First-principles data

HSEsol run on SrMnPdAs2 (I-4m2), (100) surface, 6.2 Å film finished: net spin moment = 0.75 Bohr magnetons per atom
PET-OMat-S+D3(BJ) (machine-learned potential) run on ZnAu2SiSe4 (No. 31) finished: Debye temperature ΘD from the average sound velocity = 161.0 K